A sheet of monoclinic GaTe [C2/m] (2 layers) was studied in PBE+D3 (remark: doubtful: the k-mesh, or the interpolation on it, may be too coarse), where its ionisation energy equals 4.83 eV. Experiment gives GaTe (C2/m) an ionisation energy of 4.95 eV. Within PET-OMat-S (machine-learned potential), PbGeCSi [R3m] (remark: without LO-TO splitting) is found to have an ω$_{max}$(Γ) of 701 cm^-1. The neutral V$_{\mathrm{Te}}$ defect (site 4 of 4) in WMo$_3$Te$_8$ [Imm2] (24-atom host supercell, chemical potentials taken from the elemental phases) was studied in r²SCAN+rVV10, where its formation enthalpy equals 3.07 eV. Within LDA, a W$_2$Mo$_3$(010) slab [Fmmm] (slab thickness = 8.9 Å) (remark: doubtful: it includes the strain energy of another functional's geometry) is found to have a γ$_{surf}$ of 3.41 J/m^2. The (010) surface of Si2P2O [Cmc21] (6.4 Å film) was studied in LDA (remark: doubtful: it includes the strain energy of another functional's geometry), where its γ$_{surf}$ equals 0.40 J/m^2. Within HSE, a 2D sheet of In$_2$SeS [P$\bar{3}$m1] (layer count 3) (remark: doubtful) is found to have an ionisation energy of 6.06 eV. an InSb(010) slab [Pmmn] (slab thickness = 11.7 Å) was studied in MACE-MPA-0 (machine-learned potential), where its γ$_{surf}$ equals 0.24 J/m^2. The (11-20) surface of Al2PAs [R3m] (5.9 Å film) was studied in PBE+D3, where its E$_{vac}$ − E$_{CBM}$ equals 5.08 eV. Ir$_2$Co$_3$ [Immm] was studied in GGA-PBE, where its mean atomic volume equals 12.5 A^3/atom. Within MACE-MPA-0 (machine-learned potential), SrMgHfTiO$_6$ [Pmmm] is found to have a maximum phonon frequency at Γ (simulation cell) of 837.2 cm^-1. The P$_{\mathrm{Se}}$ defect in Li$_3$LaCSe [Cm] (substituted fraction x = 1/4) was studied in GGA-PBE (remark: doubtful), where its net μ$_{spin}$ per cell equals 0.453 μ_B and its maximum local spin moment equals 0.127 μ_B. Within GGA-PBE, the Zn$_{\mathrm{Sn}}$ defect in GaSn [I$\bar{4}$m2] (substituted fraction x = 1/16) is found to have a cell length a of 5.520 angstrom, a unit-cell parameter c of 3.117 angstrom, an average distance from the dopant site to its 6 nearest neighbors of 2.794 angstrom and an atomic volume change ΔΩ/Ω$_0$ of -0.993 %.